Calculated properties

Within harmonic transition-state theory on optB88-vdW//rev-vdW-DF2, *RhCl(PF3)2 + *AlH2 → *Rh(PF3)2 + *AlH2Cl on the mixed Al/Rh-terminated RhAl(110) surface (remark: the same calculation in rev-vdW-DF2 missed its lab check on barriers; the barrier may be far too high, as the path may not begin at the reactant's lowest pose; no saddle was found on the path) is found to have a log10 of the forward rate coefficient in s⁻¹ per surface site at 200 °C, for unit coverages of the reactants of 6.6, a log10 of the forward rate coefficient in s⁻¹ per surface site at 300 °C, for unit coverages of the reactants of 7.8, a log10 of the forward rate coefficient in s⁻¹ per surface site at 400 °C, for unit coverages of the reactants of 8.7 and a log10 of the reverse rate coefficient in s⁻¹ per surface site at 300 °C, for unit coverages of the reacting species of -4.8.

Within CCSD(T)//ωB97X-D3(BJ), the gas-phase dissociative ionization e⁻ + GaHEt2 → GaEt2⁺ + H + 2 e⁻ (remark: not checked against measurements) is found to have a thermochemical threshold E_th(0 K) of 9.25 eV.

Li2PdIn (space group F-43m, No. 216) was studied in PBEsol + Boltzmann transport with electron-phonon scattering (remark: the same calculation in r2SCAN missed its lab check on Hall coefficients for a constant mean free path), where its weak-field ordinary Hall coefficient at 295 K equals 0.970 ×10⁻¹⁰ m³/C and its Hall mobility limited by electron-phonon scattering at T = 295 K equals 12 cm²/Vs.

Within r2SCAN+rVV10, (Ba, Ta)-codoped t-ZrO2 (P42/nmc) with dopants on 3.12% and 6.25% of cation sites, respectively (fully relaxed, single Zr29Ta2BaO64 SQS) is found to have an effective number of nearest neighbors of Ta of 5.2, an average bond length of Ta of 1.968 Å, an effective number of nearest neighbors of Zr of 6.5, an average bond length of Zr of 2.148 Å, an effective number of nearest neighbors of Ba of 7.9 and an average bond length of Ba of 2.528 Å.

the hydrogen-transfer step N2H4* + Me-amd* → NH2NH* + HMe-amd* over Rh(111) (HMe-amd: N,N'-dimethylacetamidine, Me-amd: N,N'-dimethylacetamidinate) was studied in RPBE//rev-vdW-DF2, where its E_a relative to separately adsorbed reactants equals 0.97 eV.

Within LC-ωPBE-D3(BJ)/SMD//B3LYP-D4, Ge-O bond breaking by HF(aq) in GeO2 modeled as a Ge(OH)3-OGeH3 cluster (3 extra explicit H2O, [etchant] = 1 M, associative pathway) (remark: this method missed its lab check) is found to have a Gibbs free energy of the reactant complex relative to the separated reactants at 25 °C of 17.2 kJ/mol, a free energy of activation from the separated reactants to the first transition state at 25 °C (Ge–F bond formation with 2 hydrogen transfers) of 46.7 kJ/mol, a free-energy difference at 25 °C (first intermediate, an adduct, minus separated reactants) of 23.6 kJ/mol, a Gibbs free energy of the second intermediate (adduct) relative to the separated reactants at 25 °C of 13.5 kJ/mol, a G_rel of the 3rd TS (Ge-O bond-breaking step, T = 25 °C, zero at isolated reactants) of 29.8 kJ/mol and a product-complex free energy at 25 °C, referenced to the free reactants of 21.7 kJ/mol.

Within HSE, a Mo(Si) center in elemental silicon-I (charge -1, spin 1/2, about D2d symmetry, nucleus: Si with 4 Si at 2.35 to 2.36 Å, 3.87 Å from the atom with the most spin, mean of 4 alike) is found to have an atomic spin population (Voronoi partitioning) of 0.014 electrons, a s-orbital spin population in the atom's PAW sphere of 0.004 electrons and a PAW-sphere p spin population of the atom of 0.006 electrons.

Within HSE06 on r2SCAN geometries, an O atom (bonded to 4 Zn; 3.27 Å from the defect) at an O vacancy (charge +2; the missing O was bonded to 2 In and 2 Zn; nearest metals Zn at 2.2 Å, In at 2.4 Å, In at 2.4 Å, Ga at 3.0 Å and Zn at 3.5 Å) in am-InGaZnO4 (remark: such values missed their lab check; a learned potential made the glass; includes a lasting rearrangement of the glass) is found to have a nuclear quadrupole coupling constant C_Q of ¹⁷O of 2.93 MHz.

Within r²SCAN, an O atom (bonded to 2 In and 2 Zn; 2.91 Å from the defect) at an O vacancy holding two H (charge 0; as two H on metals; the missing O was bonded to 2 In and 2 Zn; nearest metals Zn at 1.9 Å, Zn at 2.3 Å, In at 2.4 Å, In at 2.6 Å and Zn at 2.7 Å) in amorphous In-Zn-O with In:Zn = 1:3 (remark: such values missed their lab check; a learned potential made the glass; includes a lasting rearrangement of the glass) is found to have a nuclear quadrupole coupling constant C_Q of ¹⁷O of 1.63 MHz and a η (EFG) of 0.48.

carborundum (space group F-43m, No. 216) ([100] tensile deformation with full transverse and shear relaxation) was studied in r²SCAN, where its transverse strain along [010] at 30% tensile strain equals -1.5 %, its transverse strain along [010] at 32.5% tensile strain equals -1.3 %, its transverse strain along [010] at 35% tensile strain equals -1.2 %, its transverse strain along [010] at 37.5% tensile strain equals -1.0 % and its transverse strain along [010] at 40% tensile strain equals -1.4 %.

Within r2SCAN ΔSCF on r2SCAN+rVV10 geometries, a C atom (in C12H15HfO; bonded to H, 2 C and Hf; one of 8 alike) of the adsorbed product of the step O-Hf(MeCp)2(OMe)* + H2O → O-Hf(MeCp)2(OH)* + MeOH (earlier: Hf(MeCp)2Me(OMe) binds at O-H and loses Me as CH4) on hydroxylated (-111) face of monoclinic-phase HfO2 bearing 2.3 terminal and 2.3 bridging OH groups per square nanometer (adsorbate coverage of 0.76 per nm²) (remark: not checked against measurements; the product may have lower forms) is found to have a core-level C 1s binding-energy shift (relative to C bonded to H, 2 C and Hf in gaseous Hf(MeCp)2Me(OMe), 1.42, 1.42 and 2.50 Å from its heavy neighbours) of -0.05 eV, an initial-state part of the C 1s shift (relative to C bonded to H, 2 C and Hf in gaseous Hf(MeCp)2Me(OMe), 1.42, 1.42 and 2.50 Å from its heavy neighbours) of 0.83 eV and a final-state (screening) part of the C 1s shift (relative to C bonded to H, 2 C and Hf in gaseous Hf(MeCp)2Me(OMe), 1.42, 1.42 and 2.50 Å from its heavy neighbours) of -0.88 eV.

Within r2SCAN+rVV10, wurtzite AlN with Ca on 6.25% of the cation sites and compensating vacancies on 2.08% of the N sites (0 GPa, Al45Ca3N47 quasirandom supercell, single configuration, one polar domain) is found to have an electronic (clamped-ion) part of the piezoelectric coefficient e33 of -0.36 C/m², an e33 − e33^(0), with e33^(0) the clamped-ion term of 2.71 C/m² and a clamped-ion component C33 of the elastic tensor of 431 GPa.